Computed values

fluorinated monoclinic HfO₂(1̄11) with a surface F density of 18.3 × 10¹⁴ cm⁻², surface Hf atom (bonded to 4 F and 4 O; 2.2 Å below the adsorbate-free surface's top heavy atom) beside intact adsorbed SiH2(NHtBu)2, 0.76 nm⁻² coverage by r²SCAN+rVV10 (remark: the surface is metastable, as it has a lower form; a bond of the surface opens) => d_min(Hf–F) 1.90 Å, d_max(Hf–F) 2.23 Å, d_min(Hf–O) 2.09 Å, d_max(Hf–O) 2.41 Å